Calculated properties

[PBE0-D3(BJ)/SMD//B3LYP-D4] aqueous cleavage of the Si-O bond of Si(OH)3-OC(O)CH3 (a cluster model of deposited SiO2) by water, in neat water with 3 additional explicit waters, associative route (remark: this method missed its lab check; rough, as its top isn't a saddle): largest free energy barrier at 25 °C measured from the reactants or any preceding minimum = 37.8 kJ/mol, log10 of the Eyring rate constant per bond (s⁻¹) in pure water at 25 °C = 6.2
[ωB97M-V/SMD//B3LYP-D4] hydrolytic Si–N scission by the acid H3O⁺(aq) in a SiF3-N(SiH3)2 cluster representing silicon nitride, 1 further explicit water, [etchant] = 1 M, associative path, not the lowest found (remark: this method missed its lab check; with so few waters the barrier may be far off; ωB97M-V's Si-N barriers are far below those from measured etch rates): largest free energy barrier at 25 °C measured from the reactants or any preceding minimum = 91.9 kJ/mol
[LC-ωPBE-D3(BJ)/SMD//B3LYP-D4] aqueous-phase scission of the germanium–oxygen bond in Ge(OH)3-OGe(OH)3 (a molecular model for GeO2) by the HF2⁻ ion, 4 added explicit waters, c(etchant) = 1 mol/L, along the associative path (remark: this method missed its lab check): largest free energy barrier at 25 °C measured from the reactants or any preceding minimum = 26.8 kJ/mol, lg(k/s⁻¹) per bond from Eyring theory at 25 °C and c(etchant) = 1 mol/L = 8.1
[PBE0-D3(BJ)/SMD//B3LYP-D4] H2O2-induced oxidation in water of the Ge–Te linkage in a GeH2(OH)–TeGeH3 cluster representing GeTe, 3 further explicit waters, etchant at 1 mol/L, a second alternative to the lowest path found, multistep oxidation (remark: this method missed its lab check): largest free energy barrier at 25 °C measured from the reactants or any preceding minimum = 107.9 kJ/mol
[LC-ωPBE-D3(BJ)/SMD//B3LYP-D4] H3PO4 attack on a SiF3-OSiH3 cluster representing SiO2 with Si–O bond rupture in aqueous medium, with 2 extra explicit water molecules and 1 M etchant, via an associative route other than the lowest route identified (remark: this method missed its lab check): largest free energy barrier at 25 °C measured from the reactants or any preceding minimum = 54.6 kJ/mol
[ωB97M-V/C-PCM//B3LYP-D4] H3PO4-assisted Si(NH2)3-N(SiH3)2 + H2O reaction (aqueous Si–N cleavage, silicon nitride cluster model), 3 added explicit waters, c(etchant) = 1 mol/L, along the associative path (remark: this method missed its lab check; probably overstates the barrier, as another protonated group would leave first; another of the molecules may react from a side branch more easily; ωB97M-V's Si-N barriers are far below those from measured etch rates): largest free energy barrier at 25 °C measured from the reactants or any preceding minimum = 80.0 kJ/mol, lg(k/s⁻¹) per bond from Eyring theory at 25 °C and c(etchant) = 1 mol/L = -1.2
[ωB97M-V/SMD//B3LYP-D4] the aqueous cleavage of the Si-Si bond of Si(OH)2-Si on an edge of a ten-atom cage cut from silicon and capped with H, as on a (100) face (a cluster model of silicon) by water (helped by H3PO4), 3 further explicit waters, etchant at 1 mol/L, an alternative to the lowest path found, associative path (remark: this method missed its lab check): largest free energy barrier at 25 °C measured from the reactants or any preceding minimum = 99.8 kJ/mol
[DLPNO-CCSD(T)/CBS//B3LYP-D4 plus ωB97M-V/SMD solvation] the aqueous cleavage of the Si-C bond of SiF3-C2H5 (a cluster model of a low-k film, as made or after a plasma) by F⁻, 3 further explicit waters, etchant at 1 mol/L, associative path (remark: this method missed its lab check): free energy of activation ΔG_act (25 °C, max. rise from reactants or any prior minimum, even off-path) = 135.2 kJ/mol, lg(k/s⁻¹) per bond from Eyring theory at 25 °C and c(etchant) = 1 mol/L = -10.9